Computed values

AgBiOSe in Pca2_1 was studied in r2SCAN meta-GGA, where its mean Bader charge (Ag) equals 0.27 e, its mean Bader charge (Bi) equals 1.77 e, its mean Bader charge (O) equals -1.24 e and its mean Bader charge (Se) equals -0.80 e.
Within r2SCAN meta-GGA, CuP2O6 in C2/c is found to have a mean Bader charge (Cu) of 1.37 e, a mean Bader charge (P) of 3.89 e and a mean Bader charge (O) of -1.52 e.
Within r2SCAN meta-GGA, CsK2ScF6 in P21/c is found to have a mean Bader charge (Cs) of 0.92 e, a mean Bader charge (K) of 0.90 e, a mean Bader charge (Sc) of 2.23 e and a mean Bader charge (F) of -0.83 e.
Y6Sb3As2Se in C2/m was studied in r2SCAN+rVV10, where its mean Bader charge (Y) equals 1.76 e, its mean Bader charge (Sb) equals -1.76 e, its mean Bader charge (As) equals -1.90 e and its mean Bader charge (Se) equals -1.51 e.
La3RhSn3Ge2 in P-62m was studied in r2SCAN meta-GGA, where its mean Bader charge (La) equals 1.41 e, its mean Bader charge (Rh) equals -1.00 e, its mean Bader charge (Sn) equals -0.28 e and its mean Bader charge (Ge) equals -1.19 e.
Within r2SCAN meta-GGA, CaYAg2Ga4 in Amm2 is found to have a mean Bader charge (Ca) of 1.37 e, a mean Bader charge (Y) of 1.65 e, a mean Bader charge (Ag) of -0.75 e and a mean Bader charge (Ga) of -0.38 e.
LuPdGe in Imm2 was studied in r2SCAN meta-GGA, where its mean Bader charge (Lu) equals 1.69 e, its mean Bader charge (Pd) equals -1.05 e and its mean Bader charge (Ge) equals -0.65 e.
Within r2SCAN meta-GGA, ZrAg2Zn3 in P4/mmm is found to have a mean Bader charge (Zr) of 1.03 e, a mean Bader charge (Ag) of -0.32 e and a mean Bader charge (Zn) of -0.13 e.
Sr2NiPd4Sn3 in P-4m2 was studied in r2SCAN meta-GGA, where its mean Bader charge (Sr) equals 1.42 e, its mean Bader charge (Ni) equals -0.04 e, its mean Bader charge (Pd) equals -0.84 e and its mean Bader charge (Sn) equals 0.18 e.
Within r2SCAN meta-GGA, LaHfSn3 in P6_3/mmc is found to have a mean Bader charge (La) of 1.52 e, a mean Bader charge (Hf) of 1.13 e and a mean Bader charge (Sn) of -0.88 e.
Within r2SCAN meta-GGA, Sc3NiRh2In3 in P-62m is found to have a mean Bader charge (Sc) of 1.56 e, a mean Bader charge (Ni) of -0.88 e, a mean Bader charge (Rh) of -1.63 e and a mean Bader charge (In) of -0.18 e.
Within r2SCAN meta-GGA, LaFeHf2N4 in Cmcm is found to have a mean Bader charge (La) of 1.77 e, a mean Bader charge (Fe) of 0.80 e, a mean Bader charge (Hf) of 2.28 e and a mean Bader charge (N) of -1.78 e.
Within r2SCAN meta-GGA, Mn2AlSi in I4/mmm is found to have a mean Bader charge (Mn) of -0.06 e, a mean Bader charge (Al) of 1.46 e and a mean Bader charge (Si) of -1.34 e.
Within r2SCAN meta-GGA, CaScPd2As2 in P6_3/mmc is found to have a mean Bader charge (Ca) of 1.44 e, a mean Bader charge (Sc) of 1.64 e, a mean Bader charge (Pd) of -0.69 e and a mean Bader charge (As) of -0.85 e.
Within r2SCAN meta-GGA, ordered Ta0.75Nb0.25C in Cmmm is found to have a mean Bader charge (Ta) of 2.02 e, a mean Bader charge (Nb) of 1.81 e and a mean Bader charge (C) of -1.97 e.
Within r2SCAN meta-GGA, Na2LiNpS4 in P2/m is found to have a mean Bader charge (Na) of 0.86 e, a mean Bader charge (Li) of 0.91 e, a mean Bader charge (Np) of 2.04 e and a mean Bader charge (S) of -1.17 e.
Ag2CrO2(PO4) in C2/m was studied in r2SCAN+U, where its mean Bader charge (Ag) equals 0.75 e, its mean Bader charge (Cr) equals 2.17 e, its mean Bader charge (P) equals 3.88 e and its mean Bader charge (O) equals -1.26 e.
YIr2Al4 in Pnma was studied in r2SCAN meta-GGA, where its mean Bader charge (Y) equals 1.64 e, its mean Bader charge (Ir) equals -4.06 e and its mean Bader charge (Al) equals 1.62 e.
C30H16Cl2CuN4O4 in P-1 was studied in r2SCAN+rVV10, where its mean Bader charge (N) equals -1.32 e, its mean Bader charge (H) equals 0.10 e, its mean Bader charge (Cu) equals 1.07 e, its mean Bader charge (C) equals 0.29 e, its mean Bader charge (O) equals -1.19 e and its mean Bader charge (Cl) equals -0.64 e.
Within r2SCAN+rVV10, RbNaAg2Se2 in P-3m1 is found to have a mean Bader charge (Rb) of 0.78 e, a mean Bader charge (Na) of 0.84 e, a mean Bader charge (Ag) of 0.14 e and a mean Bader charge (Se) of -0.95 e.
Ba5Al2Sn5 in C2/m was studied in r2SCAN meta-GGA, where its mean Bader charge (Ba) equals 1.22 e, its mean Bader charge (Al) equals 0.69 e and its mean Bader charge (Sn) equals -1.50 e.
Zr5RuSb2 in I4/mcm was studied in r2SCAN meta-GGA, where its mean Bader charge (Zr) equals 1.13 e, its mean Bader charge (Ru) equals -2.15 e and its mean Bader charge (Sb) equals -1.74 e.
Within r2SCAN meta-GGA, CoRh2Ga4 in R-3m is found to have a mean Bader charge (Co) of 0.03 e, a mean Bader charge (Rh) of -1.01 e and a mean Bader charge (Ga) of 0.50 e.
Eu(CO3)F in C2 was studied in r2SCAN meta-GGA, where its mean Bader charge (Eu) equals 2.23 e, its mean Bader charge (C) equals 2.40 e, its mean Bader charge (O) equals -1.28 e and its mean Bader charge (F) equals -0.79 e.
MgCr2V2S8 in Imm2 was studied in r2SCAN meta-GGA, where its mean Bader charge (Mg) equals 1.67 e, its mean Bader charge (Cr) equals 1.41 e, its mean Bader charge (V) equals 1.61 e and its mean Bader charge (S) equals -0.96 e.
Within r2SCAN meta-GGA, Dy3Ni7B2 in P6_3/mmc is found to have a mean Bader charge (Dy) of 1.40 e, a mean Bader charge (Ni) of -0.50 e and a mean Bader charge (B) of -0.35 e.
Rb6Au2I3Cl in C2/m was studied in r2SCAN+rVV10, where its mean Bader charge (Rb) equals 0.82 e, its mean Bader charge (Au) equals -0.80 e, its mean Bader charge (I) equals -0.81 e and its mean Bader charge (Cl) equals -0.86 e.
Within r2SCAN+rVV10, C3H2F3N in P2_12_12_1 is found to have a mean Bader charge (C) of 1.09 e, a mean Bader charge (H) of 0.15 e, a mean Bader charge (N) of -1.55 e and a mean Bader charge (F) of -0.68 e.
MnAlCr4S8 in F-43m was studied in r2SCAN meta-GGA, where its mean Bader charge (Mn) equals 1.20 e, its mean Bader charge (Al) equals 2.31 e, its mean Bader charge (Cr) equals 1.39 e and its mean Bader charge (S) equals -1.14 e.
Within r2SCAN meta-GGA, RbLi2(BH4)3 in P6_222 is found to have a mean Bader charge (Rb) of 0.88 e, a mean Bader charge (Li) of 0.91 e, a mean Bader charge (B) of 1.78 e and a mean Bader charge (H) of -0.67 e.
Within r2SCAN meta-GGA, CaPd2Al4 in P4_2/mnm is found to have a mean Bader charge (Ca) of 1.40 e, a mean Bader charge (Pd) of -2.90 e and a mean Bader charge (Al) of 1.10 e.
Ca2Ag5Ga5 in Pmmm was studied in r2SCAN meta-GGA, where its mean Bader charge (Ca) equals 1.42 e, its mean Bader charge (Ag) equals -0.46 e and its mean Bader charge (Ga) equals -0.11 e.